Calculated properties

Formula & Symmetry & Case & Method & Result \\
\hline
AlN (aluminium nitride) & P6$_{3}$mc & WZ, uniaxial strain ⊥ (0001), laterally clamped & r²SCAN & volume change at 16.5% tensile strain 16.5 %; volume change at 18% tensile strain 18.0 % \\
Si (elemental silicon) & Fd-3m & under hydrostatic tension & r²SCAN & relative volume change at 0.8% mean linear strain 2.4 %; relative volume change at 2% mean linear strain 6.1 %; relative volume change at 4% mean linear strain 12.5 %; relative volume change at 6% mean linear strain 19.1 %; relative volume change at 8% mean linear strain 26.0 %; relative volume change at 10% mean linear strain 33.1 % \\
GaAs & F-43m & under a constant hydrostatic pressure of 8 GPa, in tension along [111], other stresses relaxed, stress and strain counted from the hydrostatic state & r²SCAN & volume change at 15% tensile strain 9.3 %; volume change at 17.5% tensile strain 11.3 %; volume change at 20% tensile strain 13.3 %; volume change at 21.4% tensile strain 14.5 %; volume change at 22.5% tensile strain 15.3 %; volume change at 23.8% tensile strain 16.5 % \\
InP (indium monophosphide) & F-43m & compressive loading in the [100] direction, uniaxial stress state & r²SCAN & change in volume when compressed to 0.8% strain -0.2 %; change in volume when compressed to 2% strain -0.6 %; change in volume when compressed to 4% strain -1.1 %; change in volume when compressed to 6% strain -1.7 %; change in volume when compressed to 8% strain -2.3 %; change in volume when compressed to 10% strain -2.9 % \\